MnTa3S6 (P6322): calculated and measured properties

Band gap
- experiment: 0 eV (metallic, no gap)
- calculated, DFT-r2SCAN: 0.00 eV
- calculated, r2SCAN+rVV10: 0.00 eV
- calculated, DFT-HSE06: 0.00 eV